Compound, Space group, Functional, Formation enthalpy [eV/atom], measured
β-tellurium(I) iodide, -, optB86b-vdW, -0.07, "TeI (α, P-1): formation enthalpy -7.95 kJ/mol, or -0.0412 eV/atom (298.15 K, vapour pressure)"
Lu2CBr2, "R-3m, no. 166", r2SCAN+rVV10, -1.55, -